Computed values

We ran r2SCAN on an O atom (bonded to 1 In and 2 Ga; 2.86 Å from the defect) at an O vacancy holding one H (charge -1; as H on metal; the missing O was bonded to 1 Ga and 2 Zn; nearest metals Ga at 1.8 Å, Zn at 2.1 Å, Zn at 2.6 Å, In at 2.9 Å and Ga at 3.1 Å) in low-density amorphous structure of InGaZnO₄ at 5.53 grams per cubic centimetre (remark: such values missed their lab check; a learned potential made the glass; the structure isn't a minimum in HSE06; it may ionize in a larger cell; metals trap two of the electrons, and in HSE06 such forms are almost never as stable as charge +1; includes a lasting rearrangement of the glass) and found that its ¹⁷O quadrupolar coupling constant C_Q is 5.26 MHz and its EFG asymmetry parameter η is 0.27.